Relaxed structures from a DFT study of a Si dangling bond (backed by two Si and one Ge, a model of the Pb1 centre) near the interface of SiO2 on Si0.5Ge0.5(001) strained to Si

They can include metastable forms and reference structures, such as a clean host or a free molecule. Learned potentials proposed many of the starting structures, and made any amorphous part.

A reaction's end (Ge44H8NO69Si89, net moment 1 μB), relaxed in r2SCAN:
211
Lattice="10.8886 0 0 0 10.8886 0 0.5626 0.159 30.5215" pbc="T T T"
O 2.819 8.12 0.152
O 8.34 2.641 0.255
Si 1.647 7.045 0.609
Si 3.895 9.282 0.634
Si 1.266 1.167 0.715
Si 7.227 1.521 0.741
Si 4.317 4.106 0.659
Si 9.435 3.735 0.833
Si 7.452 7.284 0.786
Si 9.089 9.024 0.781
Si 2.753 5.369 1.905
Si 8.294 5.442 2.004
Ge 0.101 8.187 1.994
Ge 5.58 8.19 1.953
Si 2.774 10.832 2.018
Ge 5.674 2.764 2.051
Si 8.228 10.787 2.094
Ge 0.088 2.596 2.181
Ge 4.169 6.737 3.326
Ge 4.182 1.351 3.368
Si 1.495 4.05 3.419
Ge 9.679 6.745 3.449
Si 1.456 9.515 3.45
Ge 9.581 1.226 3.544
Si 6.987 4.118 3.473
Si 6.844 9.524 3.484
Si 2.862 2.736 4.801
Ge 5.535 5.407 4.836
Si 2.849 8.149 4.763
Si 8.277 8.166 4.799
Si 8.295 2.73 4.854
Ge 0.141 5.363 4.876
Ge 0.11 10.786 4.932
Ge 5.503 10.868 4.878
Ge 1.518 1.358 6.233
Si 4.175 4.06 6.244
Ge 1.545 6.789 6.23
Ge 6.949 6.801 6.231
Si 4.131 9.487 6.233
Ge 6.94 1.366 6.252
Si 9.632 4.034 6.269
Si 9.586 9.459 6.279
Si 8.28 5.388 7.627
Ge 5.561 8.195 7.645
Si 2.818 10.837 7.635
Ge 11.028 2.726 7.679
Ge 5.571 2.754 7.663
Si 2.856 5.403 7.653
Ge 11.021 8.153 7.65
Si 8.272 10.846 7.651
Ge 4.165 1.343 9.02
Ge 9.635 6.749 9.036
Ge 9.617 1.331 9.076
Si 1.533 4.068 9.065
Si 6.969 4.079 9.069
Ge 4.191 6.792 9.071
Si 1.495 9.514 9.057
Si 6.936 9.532 9.063
Si 8.297 8.159 10.401
Si 2.88 2.736 10.452
Si 8.296 2.746 10.483
Ge 5.595 5.408 10.483
Ge 11.028 5.381 10.465
Si 2.848 8.202 10.461
Ge 11.017 10.837 10.487
Ge 5.544 10.885 10.454
Si 9.593 9.476 11.824
Ge 1.559 1.353 11.864
Ge 6.9 1.399 11.886
Si 4.21 4.065 11.876
Si 9.662 4.06 11.889
Ge 1.534 6.783 11.86
Ge 7.007 6.806 11.872
Si 4.166 9.568 11.865
Ge 10.97 8.139 13.228
Ge 5.593 8.244 13.199
Si 8.217 10.803 13.176
Ge 11.077 2.732 13.275
Si 2.906 5.414 13.265
Si 8.349 5.414 13.29
Si 2.872 10.894 13.334
Ge 5.549 2.795 13.387
Ge 9.617 1.241 14.497
Ge 4.281 6.849 14.624
Si 1.476 9.462 14.585
Si 1.596 4.077 14.676
Si 7.022 4.147 14.738
Si 6.919 9.536 14.674
Ge 9.656 6.786 14.757
Ge 4.165 1.4 14.854
Si 10.95 10.747 15.885
Si 8.385 2.666 15.955
Si 2.835 8.172 15.975
Ge 11.139 5.414 16.112
Ge 5.835 5.717 16.12
Si 8.283 8.236 16.075
Ge 5.631 10.885 16.182
Si 3.016 3.009 16.259
O 1.031 0.951 16.627
Si 10.027 3.674 17.237
Si 7.344 1.157 17.407
Si 4.275 4.603 17.378
Si 1.877 6.587 17.403
Si 4.012 9.594 17.382
Si 9.46 9.746 17.365
O 2.247 2.729 17.74
Si 0.75 2.081 17.761
Ge 6.986 7.181 17.781
O 3.113 5.641 17.93
O 8.436 10.921 17.916
H 3.089 10.547 18.065
O 6.845 1.997 18.715
O 5.101 4.006 18.656
O 1.185 7.235 18.729
O 10.032 8.953 18.689
Si 5.404 8.576 18.914
O 11.211 1.277 19.098
Si 6.421 3.411 19.37
O 7.684 4.445 19.383
O 9.686 6.394 19.449
Si 10.698 7.674 19.439
Si 8.103 6.013 19.627
O 5.974 9.894 19.749
O 4.865 7.544 20.082
Si 10.952 1.296 20.684
O 5.983 3.119 20.885
O 11.094 8.152 20.936
O 9.368 1.277 21.074
O 0.737 2.65 21.238
O 7.824 6.33 21.213
Si 5.67 10.468 21.239
O 4.668 0.847 21.303
O 0.705 10.81 21.275
O 3.369 3.094 21.395
Si 4.795 2.413 21.709
Si 4.674 7.701 21.686
O 7.049 0.122 21.865
Si 10.91 9.459 21.865
Si 1.918 3.385 22.043
O 1.645 5.001 22.013
O 3.151 7.284 22.029
O 9.315 9.719 22.016
Si 8.615 0.287 22.128
O 4.998 9.247 22.079
O 5.649 6.727 22.525
Si 7.143 6.128 22.676
Si 2.435 6.121 22.887
O 7.123 4.557 23.097
O 5.211 2.65 23.262
O 0.665 9.21 23.315
O 1.821 2.762 23.544
O 8.82 0.867 23.616
O 3.55 5.279 23.69
O 7.886 6.951 23.864
O 1.451 6.814 23.966
Si 6.3 3.549 24.076
H 2.551 2.917 24.157
Si 0.702 8.146 24.515
H 0.754 3.915 24.718
O 7.255 2.534 24.884
Si 8.081 1.148 25.022
O 10.132 7.667 24.971
O 5.539 4.49 25.149
Si 4.038 5.075 25.22
H 0.921 5.441 25.269
Si 8.628 7.203 25.284
O 7.116 10.771 25.386
N 0.643 4.505 25.544
H 10.538 4.541 25.735
O 3.04 3.978 25.835
O 1.456 8.783 25.767
O 3.994 6.515 25.942
O 9.238 1.353 26.122
O 8.684 5.788 26.105
O 7.944 8.375 26.178
O 5.409 8.773 26.212
Si 6.83 9.542 26.419
H 2.905 10.694 26.564
O 0.744 2.389 26.822
Si 1.872 3.598 26.956
Si 4.519 7.64 26.981
Si 2.18 9.508 27.023
Si 10.102 2.116 27.256
O 9.368 3.567 27.511
Si 8.915 5.135 27.586
O 3.24 8.408 27.616
O 2.943 2.691 27.897
O 5.181 4.164 27.947
O 6.826 10.214 27.898
O 1.571 4.823 28.004
O 5.415 6.845 28.082
O 1.062 9.958 28.107
O 5.23 1.465 28.273
O 10.107 6.001 28.286
O 7.536 5.255 28.394
O 10.173 1.083 28.507
Si 4.395 2.845 28.529
Si 5.951 5.416 28.643
Si 6.06 0.264 28.985
Si 0.568 5.494 29.058
Si 10.947 10.691 29.146
O 9.88 9.604 29.711
O 1.375 6.683 29.807
O 5.052 10.195 29.826
O 7.166 0.95 29.942
H 7.721 7.222 29.874
O 4.323 3.13 30.137
O 10.936 4.391 30.116
H 2.378 2.151 30.168
O 5.688 5.363 30.247
O 0.842 0.249 30.485

A reaction's end (Ge44H8NO69Si89, net moment 1 μB), relaxed in r2SCAN:
211
Lattice="10.8886 0 0 0 10.8886 0 0.5626 0.159 30.5215" pbc="T T T"
O 2.839 8.157 0.142
O 8.357 2.664 0.259
Si 4.37 4.131 0.649
Si 1.666 7.081 0.59
Si 3.916 9.314 0.633
Si 1.3 1.239 0.718
Si 7.266 1.536 0.773
Si 9.422 3.782 0.847
Si 7.476 7.349 0.769
Si 9.12 9.095 0.759
Si 2.771 5.39 1.874
Si 8.288 5.496 2.003
Ge 0.119 8.228 1.974
Ge 5.597 8.228 1.953
Si 2.798 10.881 2.008
Ge 5.703 2.794 2.061
Si 8.263 10.819 2.127
Ge 0.083 2.635 2.182
Ge 4.179 6.764 3.312
Ge 4.197 1.391 3.371
Si 1.506 4.087 3.404
Ge 9.688 6.794 3.436
Si 1.47 9.559 3.433
Si 6.997 4.163 3.481
Si 6.856 9.557 3.491
Ge 9.599 1.269 3.569
Si 2.855 8.183 4.748
Si 2.865 2.773 4.795
Ge 5.533 5.44 4.839
Si 8.284 8.199 4.801
Si 8.299 2.773 4.863
Ge 0.147 5.404 4.859
Ge 0.129 10.816 4.937
Ge 5.512 10.904 4.879
Ge 1.528 1.395 6.234
Si 4.168 4.094 6.244
Ge 1.544 6.829 6.219
Ge 6.95 6.835 6.229
Si 4.133 9.521 6.224
Ge 6.939 1.406 6.255
Si 9.638 4.082 6.264
Si 9.589 9.496 6.278
Si 2.844 5.437 7.646
Si 8.278 5.425 7.629
Ge 5.556 8.228 7.638
Ge 11.016 8.184 7.647
Si 2.825 10.873 7.635
Si 8.268 10.88 7.649
Ge 5.561 2.787 7.664
Ge 11.02 2.759 7.667
Ge 4.169 1.372 9.034
Ge 9.625 6.789 9.041
Si 1.487 9.554 9.045
Ge 9.603 1.373 9.07
Si 1.517 4.097 9.053
Si 6.957 4.114 9.064
Ge 4.179 6.827 9.06
Si 6.927 9.566 9.058
Si 2.857 2.765 10.444
Si 2.836 8.241 10.445
Si 8.28 8.2 10.406
Si 8.268 2.772 10.483
Ge 5.58 5.442 10.473
Ge 11.007 5.399 10.457
Ge 5.548 10.909 10.47
Ge 11.002 10.875 10.471
Ge 1.513 6.82 11.825
Si 9.571 9.536 11.819
Ge 1.539 1.378 11.858
Ge 6.897 1.421 11.918
Si 4.186 4.099 11.856
Si 9.625 4.089 11.883
Ge 6.981 6.843 11.87
Si 4.15 9.594 11.865
Si 2.894 5.474 13.23
Ge 10.94 8.167 13.18
Ge 5.573 8.277 13.211
Si 8.246 10.86 13.236
Ge 11.037 2.752 13.255
Si 8.302 5.434 13.287
Si 2.837 10.904 13.331
Ge 5.481 2.801 13.375
Ge 9.67 1.276 14.597
Si 1.566 4.128 14.591
Ge 4.255 6.88 14.636
Si 1.445 9.449 14.56
Si 6.955 4.144 14.708
Ge 9.615 6.842 14.709
Si 6.898 9.573 14.687
Ge 4.089 1.419 14.867
Si 8.338 2.722 15.968
Ge 11.138 5.487 16.02
Si 2.813 8.212 15.985
Si 11.023 10.714 15.965
Ge 5.764 5.671 16.11
Si 8.234 8.238 16.089
Si 2.854 3.026 16.224
Ge 5.591 10.923 16.186
O 1.288 0.641 16.798
H 10.222 1.802 17.07
Si 9.587 4.233 17.219
Si 7.306 1.18 17.422
Si 4.175 4.57 17.366
Si 1.833 6.621 17.392
Si 4.005 9.61 17.403
Si 9.421 9.741 17.386
O 1.857 2.862 17.558
Si 0.613 1.825 17.81
Ge 6.941 7.112 17.77
O 3.043 5.642 17.925
O 8.386 10.925 17.909
H 3.137 10.532 18.181
N 10.437 3.481 18.63
O 5.015 3.969 18.639
O 1.088 7.205 18.72
O 9.938 8.931 18.733
O 6.805 1.988 18.756
Si 5.355 8.497 18.898
H 11.033 4.144 19.122
O 0.489 0.988 19.196
H 9.751 3.16 19.311
Si 6.311 3.385 19.404
O 7.59 4.409 19.472
O 9.616 6.372 19.528
Si 10.627 7.661 19.475
Si 8.021 5.991 19.667
O 5.981 9.77 19.758
O 4.73 7.484 20.046
Si 11.004 1.107 20.747
O 5.829 3.105 20.905
O 9.39 1.051 21.021
O 11.063 8.106 20.969
Si 5.674 10.339 21.247
O 4.711 0.743 21.295
O 0.668 2.526 21.27
O 7.738 6.3 21.254
O 0.772 10.704 21.468
O 3.263 2.873 21.573
Si 4.549 7.621 21.655
Si 4.743 2.289 21.773
O 1.613 4.89 21.935
O 7.077 10.796 21.884
O 3.029 7.21 22.033
Si 10.967 9.343 22.006
Si 1.8 3.273 22.141
O 4.926 9.148 22.067
Si 8.629 0.165 22.163
O 9.386 9.625 22.253
O 5.51 6.62 22.473
Si 7.009 6.074 22.691
Si 2.356 5.994 22.861
O 7.006 4.513 23.148
O 5.257 2.468 23.3
O 0.813 9.01 23.392
O 8.763 0.939 23.566
O 3.522 5.171 23.627
O 1.547 2.784 23.654
O 7.673 6.931 23.896
O 1.379 6.555 24.013
Si 6.241 3.461 24.127
H 2.006 3.206 24.388
Si 0.668 7.901 24.55
O 10.019 7.566 24.792
Si 8.128 1.18 25.023
O 7.256 2.541 24.98
O 5.374 4.318 25.195
Si 3.958 5.08 25.173
Si 8.549 7.146 25.24
O 7.219 10.778 25.44
O 2.777 4.188 25.846
O 4.081 6.548 25.825
O 1.31 8.44 25.913
O 9.366 1.398 26.039
O 8.623 5.745 26.064
O 7.98 8.34 26.188
O 5.46 8.81 26.209
H 2.758 10.488 26.289
Si 6.905 9.531 26.435
O 0.783 2.677 26.686
Si 4.581 7.636 26.919
Si 2.134 9.348 26.969
Si 2.061 3.549 27.147
Si 10.186 2.204 27.166
O 9.367 3.565 27.516
Si 8.964 5.139 27.529
O 3.293 8.366 27.58
O 3.146 2.595 27.864
O 5.308 4.146 27.943
O 6.93 10.151 27.939
O 5.47 6.82 28.011
O 1.657 4.761 28.125
O 1.13 9.914 28.108
O 10.204 6.003 28.157
O 5.412 1.444 28.259
O 10.389 1.156 28.391
O 7.634 5.302 28.429
Si 4.596 2.809 28.542
Si 6.041 5.434 28.629
Si 6.173 0.217 29.007
Si 0.587 5.529 29.058
Si 11.04 10.734 29.102
O 9.911 9.727 29.699
O 1.388 6.736 29.78
O 5.097 10.206 29.822
H 7.733 7.287 29.859
O 7.255 0.899 29.988
O 4.439 3.109 30.128
O 10.892 4.481 30.128
H 2.41 2.293 30.222
O 5.722 5.392 30.224
O 0.951 0.305 30.424

A reaction's end (Ge44H8NO69Si89, net moment 1 μB), relaxed in r2SCAN:
211
Lattice="10.8886 0 0 0 10.8886 0 0.5626 0.159 30.5215" pbc="T T T"
O 2.871 8.158 0.133
O 8.388 2.665 0.253
Si 4.404 4.151 0.644
Si 1.698 7.086 0.597
Si 3.942 9.317 0.634
Si 1.328 1.239 0.719
Si 7.291 1.543 0.773
Si 9.453 3.78 0.848
Si 7.507 7.349 0.769
Si 9.144 9.102 0.755
Si 2.804 5.395 1.878
Si 8.319 5.493 2.001
Ge 0.145 8.231 1.971
Ge 5.626 8.228 1.951
Si 2.82 10.874 2.01
Ge 5.728 2.8 2.057
Si 8.285 10.819 2.126
Ge 0.112 2.631 2.183
Ge 4.21 6.764 3.317
Ge 4.225 1.386 3.366
Si 1.541 4.081 3.403
Ge 9.719 6.79 3.436
Si 1.498 9.55 3.437
Si 7.031 4.159 3.481
Si 6.885 9.552 3.492
Ge 9.626 1.264 3.57
Si 2.896 2.764 4.795
Ge 5.565 5.431 4.839
Si 2.882 8.175 4.753
Si 8.312 8.191 4.8
Si 8.328 2.766 4.866
Ge 0.178 5.392 4.859
Ge 0.155 10.805 4.937
Ge 5.538 10.895 4.879
Ge 1.562 1.378 6.232
Si 4.201 4.08 6.243
Ge 1.576 6.812 6.223
Ge 6.984 6.822 6.231
Si 4.161 9.507 6.229
Ge 6.971 1.392 6.256
Si 9.673 4.064 6.27
Si 9.617 9.482 6.278
Si 2.875 5.414 7.644
Si 8.308 5.406 7.625
Ge 0.155 8.169 7.647
Ge 5.584 8.211 7.639
Si 2.85 10.849 7.638
Si 8.295 10.86 7.645
Ge 0.17 2.736 7.67
Ge 5.593 2.775 7.663
Ge 4.192 1.356 9.027
Ge 9.649 6.77 9.042
Ge 9.638 1.343 9.07
Si 1.561 4.071 9.057
Si 6.997 4.095 9.065
Ge 4.206 6.803 9.063
Si 1.52 9.524 9.053
Si 6.958 9.547 9.058
Ge 11.04 5.37 10.445
Si 8.304 8.179 10.406
Si 2.9 2.746 10.456
Si 8.316 2.754 10.471
Ge 5.613 5.415 10.473
Si 2.862 8.208 10.45
Ge 11.029 10.831 10.481
Ge 5.568 10.885 10.453
Ge 1.554 6.758 11.83
Si 9.6 9.481 11.836
Si 4.17 9.573 11.85
Ge 1.573 1.346 11.851
Ge 6.941 1.395 11.881
Si 4.239 4.068 11.874
Si 9.664 4.07 11.881
Ge 7.01 6.818 11.874
Ge 11.086 2.739 13.246
Si 2.926 5.412 13.245
Ge 10.957 8.079 13.188
Ge 5.592 8.264 13.203
Si 8.244 10.815 13.204
Si 8.336 5.409 13.279
Si 2.865 10.871 13.316
Ge 5.586 2.793 13.376
Ge 9.639 1.276 14.533
Si 1.454 9.405 14.517
Si 1.619 4.066 14.639
Ge 4.253 6.872 14.625
Si 6.918 9.554 14.689
Ge 4.184 1.388 14.806
Si 7.026 4.166 14.759
Ge 9.624 6.768 14.765
Si 10.934 10.659 15.826
Si 8.366 2.676 16.002
Si 2.787 8.184 15.979
Ge 11.151 5.381 16.069
Ge 5.798 5.722 16.107
Si 8.264 8.243 16.086
Si 3.064 2.995 16.186
Ge 5.611 10.894 16.197
O 1.199 0.677 16.588
Si 10.23 3.487 17.144
Si 4.225 4.615 17.349
Si 7.314 1.166 17.439
Si 1.829 6.576 17.392
Si 3.947 9.628 17.378
Si 9.428 9.765 17.359
Si 0.917 1.842 17.648
O 2.367 2.564 17.685
Ge 6.878 7.228 17.74
O 3.052 5.623 17.942
O 8.425 10.947 17.945
H 3.061 10.569 18.115
O 5.005 3.972 18.637
O 1.061 7.143 18.727
O 10.024 9.012 18.708
O 6.864 2.043 18.758
Si 5.305 8.573 18.893
O 0.398 1.191 19.045
N 10.141 3.896 19.003
H 10.044 4.909 19.159
Si 6.322 3.435 19.379
O 7.55 4.531 19.4
Si 10.624 7.706 19.443
H 9.349 3.458 19.473
H 10.982 3.616 19.513
O 9.516 6.483 19.465
Si 7.895 6.133 19.649
O 5.947 9.852 19.731
O 4.761 7.54 20.066
Si 11.019 1.179 20.635
O 5.895 3.159 20.899
O 11.045 8.118 20.949
O 9.425 1.173 20.996
O 0.76 2.577 21.151
Si 5.678 10.418 21.226
O 4.71 0.818 21.289
O 7.7 6.373 21.254
O 0.786 10.73 21.262
O 3.32 2.989 21.536
Si 4.565 7.694 21.672
Si 4.782 2.366 21.755
O 7.099 10.891 21.814
O 1.611 4.955 21.901
Si 10.98 9.412 21.919
O 3.038 7.283 22.023
Si 8.644 0.266 22.12
Si 1.845 3.342 22.088
O 4.952 9.226 22.066
O 9.411 9.731 22.173
O 5.507 6.698 22.521
Si 7.007 6.144 22.714
Si 2.344 6.068 22.837
O 7.016 4.58 23.155
O 5.274 2.532 23.287
O 0.836 9.129 23.309
O 8.754 1.009 23.539
O 1.55 2.805 23.574
O 3.487 5.232 23.618
O 1.34 6.654 23.949
O 7.714 6.996 23.891
Si 6.248 3.522 24.13
H 1.971 3.212 24.341
Si 0.686 8.031 24.487
O 10.032 7.74 24.762
Si 8.126 1.224 25.01
O 7.255 2.591 24.978
O 5.365 4.382 25.175
Si 3.937 5.125 25.163
Si 8.596 7.228 25.233
O 7.222 10.814 25.413
O 2.769 4.204 25.817
O 4.053 6.589 25.82
O 1.382 8.571 25.818
O 9.368 1.435 26.017
O 8.73 5.818 26.031
O 7.986 8.385 26.193
O 5.465 8.838 26.193
H 2.815 10.589 26.339
Si 6.904 9.572 26.424
O 0.794 2.686 26.665
Si 4.575 7.674 26.913
Si 2.16 9.429 26.952
Si 2.066 3.567 27.131
Si 10.191 2.234 27.154
O 9.388 3.61 27.483
Si 8.997 5.189 27.507
O 3.291 8.417 27.565
O 3.157 2.623 27.848
O 5.314 4.171 27.922
O 6.932 10.193 27.921
O 5.453 6.847 28.001
O 1.657 4.784 28.096
O 1.109 9.95 28.065
O 10.219 6.036 28.183
O 5.415 1.468 28.257
O 10.378 1.185 28.377
O 7.634 5.352 28.351
Si 4.605 2.837 28.535
Si 6.048 5.461 28.606
Si 6.181 0.244 29.01
Si 0.608 5.54 29.066
Si 11.039 10.763 29.089
O 9.924 9.749 29.694
O 1.423 6.735 29.784
O 5.116 10.219 29.82
H 7.766 7.283 29.858
O 7.271 0.922 29.98
O 4.455 3.141 30.116
O 10.922 4.472 30.119
H 2.459 2.298 30.237
O 5.761 5.403 30.204
O 0.976 0.332 30.392

A reaction's end (Ge44H8NO69Si89, net moment 1 μB), relaxed in r2SCAN:
211
Lattice="10.8886 0 0 0 10.8886 0 0.5626 0.159 30.5215" pbc="T T T"
O 2.867 8.17 0.133
O 8.384 2.677 0.256
Si 4.405 4.158 0.639
Si 1.694 7.096 0.587
Si 3.942 9.331 0.62
Si 1.321 1.26 0.714
Si 9.145 9.115 0.747
Si 7.29 1.552 0.77
Si 9.45 3.795 0.843
Si 7.505 7.362 0.761
Si 2.801 5.405 1.87
Ge 5.624 8.241 1.943
Si 8.314 5.508 1.998
Ge 0.143 8.241 1.967
Si 2.817 10.889 1.999
Ge 5.728 2.81 2.055
Si 8.285 10.831 2.122
Ge 0.108 2.649 2.183
Ge 4.207 6.776 3.308
Ge 4.221 1.398 3.361
Si 1.536 4.097 3.401
Ge 9.715 6.802 3.432
Si 1.495 9.565 3.429
Si 7.026 4.172 3.478
Si 6.881 9.564 3.486
Ge 9.624 1.276 3.564
Si 2.878 8.186 4.745
Si 2.891 2.775 4.791
Ge 5.557 5.445 4.835
Si 8.307 8.202 4.797
Si 8.324 2.775 4.861
Ge 0.172 5.407 4.858
Ge 0.15 10.818 4.931
Ge 5.533 10.908 4.874
Ge 1.554 1.391 6.227
Si 4.195 4.094 6.24
Ge 1.57 6.829 6.218
Ge 6.975 6.835 6.226
Si 4.156 9.52 6.223
Ge 6.963 1.406 6.252
Si 9.665 4.077 6.266
Si 9.613 9.496 6.275
Si 2.869 5.432 7.644
Si 8.299 5.42 7.626
Ge 0.148 8.18 7.646
Ge 5.576 8.223 7.637
Si 2.842 10.863 7.635
Si 8.289 10.876 7.647
Ge 0.161 2.747 7.667
Ge 5.584 2.784 7.662
Ge 4.184 1.368 9.025
Ge 9.647 6.779 9.039
Ge 9.635 1.355 9.071
Si 1.546 4.088 9.053
Si 6.98 4.109 9.067
Ge 4.203 6.818 9.064
Si 1.508 9.539 9.053
Si 6.947 9.559 9.056
Si 2.885 2.756 10.45
Si 8.294 8.183 10.402
Si 8.306 2.767 10.472
Ge 5.598 5.43 10.483
Ge 11.029 5.384 10.451
Si 2.852 8.217 10.455
Ge 11.019 10.846 10.488
Ge 5.557 10.902 10.459
Ge 1.538 6.777 11.839
Si 9.589 9.484 11.835
Ge 1.557 1.369 11.854
Ge 6.929 1.413 11.881
Si 4.215 4.08 11.878
Si 9.656 4.08 11.888
Ge 7.001 6.831 11.878
Si 4.167 9.58 11.86
Ge 10.941 8.085 13.206
Ge 5.582 8.261 13.214
Si 8.235 10.829 13.201
Ge 11.064 2.74 13.263
Si 2.899 5.423 13.267
Si 8.333 5.428 13.295
Si 2.854 10.894 13.319
Ge 5.57 2.802 13.369
Ge 9.622 1.277 14.541
Si 1.437 9.429 14.52
Ge 4.257 6.866 14.635
Si 1.569 4.085 14.663
Si 7.013 4.162 14.75
Si 6.908 9.565 14.684
Ge 4.179 1.4 14.804
Ge 9.632 6.766 14.795
Si 10.948 10.7 15.857
Si 8.375 2.695 15.987
Si 2.773 8.183 15.961
Ge 11.095 5.341 16.148
Ge 5.809 5.723 16.127
Si 8.264 8.265 16.088
Si 3.037 3.004 16.178
Ge 5.596 10.899 16.198
O 1.211 0.729 16.581
Si 10.149 3.484 17.306
Si 4.211 4.617 17.344
Si 7.301 1.198 17.419
Si 1.803 6.592 17.385
Si 3.934 9.618 17.368
Si 9.431 9.787 17.379
Si 0.897 1.882 17.682
O 2.365 2.589 17.668
Ge 6.905 7.239 17.752
O 3.072 5.68 17.889
O 8.407 10.969 17.917
H 3.04 10.562 18.087
O 4.936 3.946 18.64
O 6.826 2.064 18.727
O 1.084 7.234 18.702
O 9.996 9.023 18.723
Si 5.298 8.57 18.888
N 10.002 3.718 19.006
O 0.481 1.118 19.055
Si 6.273 3.442 19.378
H 1.508 4.402 19.381
O 7.436 4.578 19.394
H 10.114 4.631 19.411
O 9.544 6.483 19.442
Si 10.625 7.711 19.445
H 9.347 3.163 19.535
Si 7.946 6.114 19.638
O 5.915 9.86 19.722
O 4.75 7.531 20.047
Si 11.02 1.177 20.627
O 9.409 1.124 20.947
O 5.867 3.132 20.895
O 11.042 8.108 20.955
O 7.749 6.38 21.244
Si 5.665 10.406 21.231
O 4.694 0.8 21.324
O 0.735 2.516 21.262
O 0.768 10.716 21.273
O 3.304 2.982 21.561
Si 4.566 7.67 21.657
Si 4.761 2.355 21.772
O 7.093 10.864 21.807
Si 10.973 9.402 21.924
O 1.592 4.931 21.976
O 3.045 7.249 22.018
Si 8.644 0.245 22.095
Si 1.825 3.312 22.13
O 4.948 9.2 22.059
O 9.401 9.708 22.193
O 5.53 6.679 22.485
Si 7.035 6.139 22.687
Si 2.36 6.049 22.862
O 7.037 4.577 23.139
O 5.281 2.537 23.297
O 0.832 9.112 23.316
O 8.754 1.012 23.507
O 1.601 2.793 23.641
O 3.527 5.233 23.632
O 7.721 6.994 23.881
O 1.395 6.658 23.999
Si 6.269 3.526 24.119
H 2.044 3.235 24.372
Si 0.7 8.026 24.5
O 10.052 7.702 24.779
Si 8.147 1.23 24.982
O 7.279 2.597 24.97
O 5.406 4.39 25.184
Si 3.977 5.131 25.171
Si 8.599 7.221 25.222
O 7.245 10.823 25.409
O 2.811 4.219 25.843
O 4.088 6.596 25.83
O 1.372 8.593 25.836
O 9.395 1.44 25.989
O 8.704 5.813 26.034
O 7.998 8.388 26.182
O 5.48 8.855 26.2
H 2.829 10.601 26.349
Si 6.925 9.582 26.414
O 0.808 2.703 26.669
Si 4.595 7.687 26.916
Si 2.174 9.439 26.957
Si 10.203 2.239 27.132
Si 2.082 3.577 27.135
O 9.389 3.606 27.477
Si 8.994 5.184 27.5
O 3.305 8.424 27.567
O 3.16 2.623 27.864
O 5.312 4.184 27.931
O 6.953 10.202 27.917
O 5.473 6.864 28.014
O 1.67 4.789 28.109
O 1.139 9.959 28.09
O 10.22 6.033 28.172
O 5.43 1.479 28.254
O 10.383 1.188 28.36
O 7.643 5.344 28.37
Si 4.612 2.843 28.534
Si 6.056 5.471 28.609
Si 6.192 0.249 28.997
Si 0.608 5.548 29.057
Si 11.045 10.776 29.083
O 9.928 9.76 29.69
O 1.414 6.749 29.781
O 5.122 10.226 29.81
H 7.767 7.293 29.851
O 7.273 0.923 29.984
O 4.466 3.139 30.121
O 10.922 4.489 30.123
H 2.454 2.319 30.236
O 5.762 5.413 30.21
O 0.956 0.357 30.402
